DFT-HSE06 run on rhombohedral Ir(0001) slab (#166), 13.3 Å film (remark: doubtful: it includes the strain energy of another functional's geometry) finished: surface energy γ = 2.4 J m⁻²
optPBE-vdW run on orthorhombic CaZn2Sb2(110) slab (#38), 12.2 Å film (remark: doubtful: it includes the strain energy of another functional's geometry) finished: surface energy γ = 0.7 J m⁻²
r2SCAN+rVV10 run on tetragonal ordered Hf0.5Zr1.5Pd(110) slab (#99), 9.3 Å film (remark: doubtful: it includes the strain energy of another functional's geometry) finished: surface energy γ = 2.1 J m⁻²
DFT (LDA) run on rhombohedral Y4Ag2InGa(11-20) slab (#166), 5.1 Å film (remark: doubtful: it includes the strain energy of another functional's geometry) finished: surface energy γ = 1.2 J m⁻²
DFT-HSE06 run on orthorhombic Pd3In2As(100) slab (#36), 5.8 Å film (remark: doubtful: it includes the strain energy of another functional's geometry) finished: surface energy γ = 1.0 J m⁻²
DFT-PBEsol run on trigonal Fe2Si(11-20) slab (#164), 5.8 Å film finished: surface energy γ = 2.5 J m⁻²
DFT-HSE06 run on orthorhombic YGe3(110) slab (#63), 3.9 Å film (remark: doubtful: it includes the strain energy of another functional's geometry) finished: surface energy γ = 1.0 J m⁻²
DFT-PBEsol run on monoclinic Nb2Mo2CN3(110) slab (#10), 5.1 Å film finished: surface energy γ = 2.5 J m⁻²